Simulation summary

trigonal ScHfAg2Sn2 [P3m1] by r2SCAN -> electrons per atom (filled shells, Sn 5s) 1.4, band centre from the Fermi level (filled shells, Sn 5s) -8.34 eV, electrons per atom (filled shells, Sn 5p) 3.3, band centre from the Fermi level (filled shells, Sn 5p) -3.23 eV